DFT results

Compound & Symmetry & Method & Result \\
\hline
Ta$_3$Pd$_2$Pt$_2$ & Cmmm, #65 & r2SCAN & nearest neighbours (Pd–Pd) 2.60 Å; nearest neighbours (Pd–Pt) 2.70 Å; nearest neighbours (Ta–Pd) 2.76 Å; nearest neighbours (Ta–Ta) 2.78 Å \\
BaNiGa$_4$ & Pmma, #51 & r2SCAN & nearest neighbours (Ni–Ga) 2.29 Å; nearest neighbours (Ba–Ga) 3.39 Å \\